Relaxed structures from a DFT study of Mo at the Σ9 (114)[1-10] symmetric tilt grain boundary in fcc Ir

They can include metastable forms and reference structures, such as a clean host or a free molecule. Learned potentials proposed many of the starting structures, and made any amorphous part.

A bicrystal and its third vector (Ir199Mo), relaxed in r2SCAN:
200
Lattice="10.8752 0 0 5.4376 11.5349 0.0148 0 0.0298 23.278" pbc="T T T"
Ir 4.759 9.44 0.517
Ir 7.477 9.44 0.517
Ir 10.196 9.437 0.518
Ir 12.915 9.437 0.518
Ir 3.399 4.559 0.55
Ir 6.118 4.563 0.556
Ir 8.837 4.559 0.55
Ir 11.556 4.556 0.552
Ir 0.68 0.217 0.772
Ir 3.399 0.217 0.773
Ir 6.118 0.216 0.773
Ir 8.836 0.217 0.773
Ir 6.118 7.225 1.709
Ir 8.836 7.223 1.707
Ir 11.556 7.223 1.706
Ir 14.275 7.223 1.707
Ir 2.041 2.494 1.794
Ir 4.759 2.49 1.792
Ir 7.477 2.49 1.792
Ir 10.195 2.494 1.794
Ir 6.118 9.695 2.726
Ir 8.838 9.692 2.727
Ir 11.556 9.691 2.727
Ir 14.273 9.692 2.727
Ir 4.758 5.169 2.868
Ir 7.478 5.169 2.868
Ir 10.196 5.171 2.87
Ir 12.915 5.171 2.87
Ir 0.68 0.713 3.384
Ir 3.4 0.71 3.389
Ir 6.118 0.712 3.39
Ir 8.836 0.71 3.389
Ir 4.757 7.767 3.96
Ir 7.478 7.767 3.96
Ir 10.197 7.762 3.961
Ir 12.914 7.762 3.961
Ir 3.401 3.26 4.181
Ir 6.118 3.263 4.188
Ir 8.835 3.26 4.181
Ir 11.556 3.263 4.184
Ir 7.477 10.38 4.895
Ir 10.197 10.377 4.899
Ir 12.914 10.377 4.899
Ir 15.634 10.38 4.895
Ir 3.4 5.83 5.186
Ir 6.118 5.829 5.187
Ir 8.836 5.83 5.186
Ir 11.556 5.828 5.198
Ir 2.038 1.365 5.626
Ir 4.76 1.362 5.636
Ir 7.476 1.362 5.636
Ir 10.198 1.365 5.626
Ir 6.118 8.441 6.203
Ir 8.83 8.437 6.191
Ir 11.556 8.442 6.209
Ir 14.282 8.437 6.191
Ir 2.045 3.889 6.456
Ir 4.76 3.888 6.464
Ir 7.476 3.888 6.464
Ir 10.191 3.889 6.456
Ir 6.118 10.977 7.152
Ir 8.841 10.977 7.156
Ir 11.556 10.966 7.159
Ir 14.27 10.977 7.156
Ir 4.758 6.516 7.47
Ir 7.478 6.516 7.47
Ir 10.201 6.517 7.478
Ir 12.91 6.517 7.478
Ir 6.118 1.932 7.936
Ir 11.556 1.946 7.92
Ir 3.388 1.972 7.904
Ir 8.848 1.972 7.904
Ir 4.756 9.051 8.506
Ir 7.48 9.051 8.506
Ir 10.205 9.058 8.53
Ir 12.906 9.058 8.53
Ir 11.556 4.549 8.621
Ir 3.4 4.584 8.637
Ir 6.118 4.575 8.637
Ir 8.836 4.584 8.637
Ir 2.047 0.079 9.474
Ir 4.778 0.064 9.505
Ir 7.458 0.064 9.505
Ir 10.189 0.08 9.474
Ir 3.4 7.111 9.774
Ir 6.118 7.115 9.78
Ir 8.836 7.111 9.774
Ir 11.556 7.12 9.782
Ir 4.757 2.749 10.032
Ir 7.479 2.749 10.032
Ir 2.04 2.751 10.029
Ir 10.196 2.751 10.029
Ir 6.118 9.649 10.792
Mo 11.555 9.579 10.838
Ir 8.824 9.659 10.781
Ir 14.287 9.66 10.781
Ir 3.396 4.903 11.191
Ir 6.118 4.897 11.19
Ir 8.84 4.903 11.191
Ir 11.556 4.905 11.187
Ir 10.201 7.151 12.126
Ir 12.91 7.151 12.126
Ir 3.402 2.098 12.156
Ir 6.118 2.067 12.156
Ir 8.834 2.098 12.156
Ir 11.556 2.105 12.158
Ir 4.76 7.085 12.154
Ir 7.476 7.085 12.154
Ir 7.473 11.34 12.376
Ir 10.191 11.306 12.375
Ir 12.92 11.306 12.375
Ir 15.638 11.34 12.376
Ir 10.199 4.344 13.334
Ir 12.912 4.344 13.334
Ir 4.757 4.353 13.336
Ir 7.479 4.353 13.336
Ir 6.118 9.104 13.481
Ir 8.834 9.1 13.489
Ir 11.556 9.146 13.468
Ir 14.277 9.1 13.489
Ir 2.041 1.895 14.367
Ir 4.76 1.905 14.371
Ir 7.476 1.905 14.371
Ir 10.195 1.895 14.367
Ir 3.394 6.417 14.478
Ir 6.118 6.415 14.487
Ir 8.842 6.417 14.478
Ir 11.556 6.414 14.474
Ir 7.479 10.891 15.026
Ir 10.196 10.894 15.038
Ir 12.915 10.894 15.038
Ir 15.632 10.891 15.026
Ir 3.399 3.829 15.593
Ir 6.118 3.838 15.596
Ir 8.837 3.829 15.593
Ir 11.556 3.828 15.594
Ir 4.758 8.326 15.819
Ir 7.478 8.326 15.819
Ir 10.194 8.319 15.825
Ir 12.917 8.319 15.825
Ir 0.68 1.223 16.537
Ir 3.399 1.219 16.534
Ir 6.118 1.216 16.534
Ir 8.837 1.219 16.534
Ir 4.757 5.759 16.82
Ir 7.479 5.759 16.82
Ir 10.197 5.761 16.817
Ir 12.914 5.761 16.817
Ir 6.118 10.228 17.262
Ir 8.836 10.226 17.266
Ir 11.556 10.224 17.268
Ir 14.275 10.226 17.266
Ir 4.758 3.157 17.849
Ir 7.478 3.157 17.849
Ir 2.04 3.158 17.85
Ir 10.196 3.158 17.85
Ir 6.118 7.7 18.098
Ir 8.835 7.698 18.101
Ir 11.556 7.7 18.101
Ir 14.276 7.698 18.101
Ir 2.039 0.626 18.78
Ir 4.758 0.627 18.781
Ir 7.478 0.627 18.781
Ir 10.197 0.626 18.78
Ir 3.398 5.085 19.112
Ir 6.118 5.085 19.108
Ir 8.838 5.085 19.112
Ir 11.556 5.085 19.11
Ir 4.759 9.643 19.543
Ir 7.477 9.643 19.543
Ir 10.196 9.644 19.543
Ir 12.915 9.643 19.543
Ir 3.399 2.554 20.154
Ir 6.118 2.556 20.154
Ir 8.837 2.554 20.154
Ir 11.556 2.554 20.154
Ir 4.759 7.015 20.274
Ir 7.477 7.015 20.274
Ir 10.196 7.013 20.277
Ir 12.915 7.013 20.277
Ir 6.118 11.504 21.09
Ir 8.836 11.502 21.089
Ir 11.556 11.502 21.088
Ir 14.275 11.502 21.089
Ir 4.759 4.472 21.46
Ir 7.477 4.472 21.46
Ir 10.196 4.475 21.46
Ir 12.915 4.475 21.46
Ir 6.118 8.863 21.66
Ir 8.837 8.862 21.659
Ir 11.556 8.863 21.659
Ir 14.274 8.862 21.659
Ir 2.039 1.898 22.408
Ir 4.759 1.896 22.407
Ir 7.477 1.896 22.407
Ir 10.197 1.898 22.408
Ir 4.759 6.75 22.822
Ir 7.477 6.75 22.822
Ir 10.197 6.752 22.823
Ir 12.915 6.752 22.823
